- hydroxylated monoclinic HfO2(-111) surface with 2.3 terminal and 2.3 bridging OH groups per nm², HfCl4 adsorbed on a full inhibitor layer of butanethiol (bound by BuSH + OH* → C4H9S* + H2O; 3.8 per nm²), A = 1.31 nm² per cell: transition-state theory on r²SCAN+rVV10 (remark: not checked against measurements; it binds more strongly between the inhibitors; rates may be too high at low temperature; with estimated vibrations) Arrhenius activation energy of molecular desorption (250 °C) 0.98 eV, log10 of the prefactor of molecular desorption in s⁻¹ (250 °C) 18.4, log10 of the rate constant of molecular desorption in s⁻¹ (150 °C) 6.7, log10 of the rate constant of molecular desorption in s⁻¹ (250 °C) 9.0, log10 of the rate constant of molecular desorption in s⁻¹ (350 °C) 10.5